| crystal | symmetry | case | functional | remark | result |
|---|---|---|---|---|---|
| amorphous oxide of In and Zn in the atomic ratio 2:1 | - | In atom (neighbours O at 2.04, 2.05, 2.10, 2.13 and 2.22 Å; nearest metal In at 3.12 Å), defect-free quenched configuration #8 | r²SCAN | not checked against measurements; a learned potential made the glass | initial-state In 1s core-level shift (CLS) from the mean In binding energy in the defect-free film 0.30 eV |
| Ru substituting for W at the coincidence interface of tetragonal WSi2(110) with Ti-terminated TiN(111) | - | one solute atom per 0.71 nm², matched at 4:9 surface cells, rotated by 0.2°, TiN strained by 1.2% and 0.4% | r²SCAN | this method missed its lab check; an idealized interface, with no sites tried inside the TiN; the conductor would break within itself first | ΔW_sep per solute atom (Rice-Wang), solute on the TiN fracture surface, negative for embrittlement 2.27 eV; solute-induced change in the work of separation per unit area, with the solute left on the TiN fracture surface 0.51 J/m² |
| hydroxylated anatase TiO2(001), with 4.7 terminal OH per nm² | - | reaction O-H* + TiCp2Cl2 → O-Ti(C5H5)2Cl* + HCl (first ligand exchange), 1.28 nm² cell | r2SCAN+rVV10 | - | zero-point energy correction to the activation energy from the adsorbed state -0.01 eV; difference in zero-point energy between the transition state and the separated reactants -0.01 eV; ΔZPE_ads before reaction 0.01 eV; zero-point vibrational energy (ZPVE) correction to the reaction energy between separated reactants and separated products -0.12 eV |
| C | Fd-3m | Ag on C's site, charge -2, spin 1/2, about Cs symmetry, nucleus: C with 4 C at 1.52 to 1.55 Å, 2.32 Å from the atom with the most spin, mean of 2 alike | PBEsol on HSE06 geometries | - | isotropic HFCC for ¹³C 32.2 MHz; dipolar part of the ¹³C hyperfine interaction, (A∥ − A_iso)/2 3.02 MHz; Voronoi atomic spin population ρ 0.027 electrons |
| Pbcn-phase Hf0.75Zr0.25O2 with Ga substituting 6.25% of the cations, compensated by O vacancies at 1.56% of O sites | - | fully relaxed, single Hf23Zr7Ga2O63 SQS | r2SCAN+rVV10 | - | effective coordination number (ECN) of Ga 5.3; average first-shell bond length of Ga 1.965 Å; effective coordination number (ECN) of Hf 5.8; average first-shell bond length of Hf 2.078 Å; effective coordination number (ECN) of Zr 5.6; average first-shell bond length of Zr 2.086 Å |
| α-cristobalite SiO2(101) with 4.9 single silanols per nm² | - | band of the bend of OH bonded to Hf and Si (the lower in wavenumber of 2 such; one mode per cell) at the reacting site before the step Hf-O-H* + GaMe3 → Hf-O-GaMe2* + CH4 (earlier: HfCl4 binds at O-H and loses Cl as HCl, then H2O replaces the grafted group's Cl with OH, releasing HCl (three times)), 1.6 nm² cell | GGA-PBEsol | not checked against measurements; less sure, as it couples to atoms that were held; rough, from few k-points | IR band intensity per simulation cell (sum over both field directions parallel to the surface) 110 km/mol |
| GaCl(NC4H8)⁺ formation from gas-phase GaCl2(NC4H8) (e⁻ + GaCl2(NC4H8) → GaCl(NC4H8)⁺ + Cl + 2e⁻) | - | ligand: pyrrolidino | CCSD(T)//ωB97X-D3(BJ) | not checked against measurements | 0 K thermochemical limit for the reaction 11.43 eV |
| cubic trinickel silicide | Pm-3m | platinum diffusing by the vacancy mechanism, Ni sublattice, paired with V_Ni, rich limits at the elemental references or the onset of spontaneous vacancy formation, other compounds not considered | RPBE on r2SCAN geometries | the same calculation in r2SCAN missed its lab check; an upper bound; diffusion in real samples may be far faster | Q with thermal equilibrium vacancies (Ni-rich limit) 2.32 eV; Q with thermal equilibrium vacancies (Si-rich limit) 1.75 eV |
| substrate-free ZrO2 film 6 cation layers thick, cut parallel to the (100) plane of the antipolar Pbca crystal | - | indexed using lattice parameters 10.1, 5.3 and 5.1 Å, applied biaxial strain of -3%, nothing adsorbed | r2SCAN+rVV10 | not checked against measurements; it may have no barrier to the lower form; only metastable | cation layer 1–2 spacing (numbering from the higher-E_vac side) 2.694 Å; cation layer 2–3 spacing (numbering from the higher-E_vac side) 2.771 Å; cation layer 3–4 spacing (numbering from the higher-E_vac side) 2.405 Å; cation layer 4–5 spacing (numbering from the higher-E_vac side) 2.757 Å; cation layer 5–6 spacing (numbering from the higher-E_vac side) 2.640 Å |
| beta-trisilicon tetranitride | P63/m | magnesium–phosphorus defect pair (Mg(Si)–P(Si)), charge +1, spin 1, about C1 symmetry, nucleus: P with 4 N at 1.57 to 1.69 Å, part of the defect, 3.58 Å from the atom with the most spin | r2SCAN on HSE06 geometries | the isotropic part lacks core polarization | ³¹P isotropic hyperfine interaction a_iso -3.28 MHz; anisotropic part of the ³¹P hyperfine tensor, (A∥ − a_iso)/2 0.46 MHz |
| 4H-carborundum | - | boron–chlorine defect pair (B(C)–Cl(C)), 4H polytype, charge +1, spin 1/2, on the hexagonal site of C and the quasi-cubic site of C, about Cs symmetry, nucleus: Si with 3 C at 1.83 to 1.84 Å, 1 Cl at 2.49 Å and 3 Si at 2.61 to 2.62 Å, with the most spin | PBEsol on HSE06 geometries | the isotropic part lacks core polarization | isotropic part of the ²⁹Si hyperfine tensor -146 MHz; anisotropic ²⁹Si hyperfine constant b (A∥ = a + 2b) -40.6 MHz |
| amorphous In-Ga-Zn oxide (In:Ga:Zn = 1:4:1) | - | Ga atom (bonded to 4 O; 3.41 Å from the defect) at interstitial H (charge +1; as a hydroxyl; nearest metals Ga at 2.4 Å, Ga at 2.4 Å, Ga at 2.8 Å, Zn at 3.0 Å and Ga at 3.1 Å) | LAK on r2SCAN geometries | such values missed their lab check; a learned potential made the glass | ⁷¹Ga quadrupolar coupling constant C_Q 21.7 MHz |
| bilayer of a-ZrO2 on top of a-SiO2 | - | O atom (bonded to 2 Zr at 1.90 to 2.00 Å with an angle of 120°; 2.4 Å from the defect's centre; 0.2 Å into the amorphous SiO2 from the interface) at interstitial H (charge -1; 2.5 Å into the amorphous SiO2 from the interface) in a stack | HSE06 ΔSCF | atoms' shifts narrowly missed their lab check; one small model of the interface | O 1s chemical shift relative to the same atom in the absence of the defect -1.82 eV |
| TS2 of aqueous HF/H3PO4 etching of the Si-N bond in Si(NHSiH3)(NH2)2-NH2, a silicon nitride cluster | - | 3 further explicit waters, etchant at 1 mol/L, its parts already together, associative path; at this point: Si-F forms and H transfer | ωB97M-V/SMD//B3LYP-D4 | - | Si(central)–N(leaving) Wiberg index 0.49; net atomic charge of the silicon centre from intrinsic atomic orbitals 1.72 e; q_IAO(leaving N) -0.75 e; Si-F Wiberg bond order (forming bond) 0.21 |
| reaction Ir(C2H4)2(Cp)* → Ir(C2H4)(Cp)* + C2H4* on Ir(211) precovered with 1.6 (Cp) per nm² | - | A = 1.82 nm² | harmonic transition-state theory on rev-vdW-DF2 | this method missed its lab check on clean surfaces' barriers; an adsorbate's ring lies on the surface, and has nearly left its metal; may be too fast, as any rise to the separated fragments isn't counted | log10 of the rate constant of the forward reaction in s⁻¹ at 200 °C 9.2; log10 of the rate constant of the forward reaction in s⁻¹ at 300 °C 10.0; log10 of the rate constant of the forward reaction in s⁻¹ at 400 °C 10.5 |
| gaseous LaCp(SiH3) | - | name: (cyclopentadienyl)(silyl)lanthanum | ωB97M-V//ωB97X-D3(BJ) | not checked against measurements | adiabatic ionization energy (rearranged cation) 4.76 eV |